First-principles data

At the DFT (LDA) level, a neutral vacancy on the Mg sublattice (site 1 of 2) in ordered Mg0.75Zn0.25O [R-3m, No. 166] (32-atom supercell) (remark: doubtful: the moment doesn't fit the electron count, so bands are partly filled on this k-mesh) shows a net spin magnetization integrated over the cell of 1.698 Bohr magnetons and a maximum site-projected spin moment of 0.162 Bohr magnetons.
At the HSE03 level, N incorporated on the O sublattice (site 4 of 6) in SbTiNbO6 [P-1, No. 2] (with 4.17% nitrogen) shows a calculated maximum bandgap in the neighbourhood of the Fermi energy of 2.008 eV, a calculated gap between the highest occupied and lowest unoccupied levels of 2.008 eV, a net spin magnetization integrated over the cell of 1 Bohr magnetons and a maximum site-projected spin moment of 0.570 Bohr magnetons.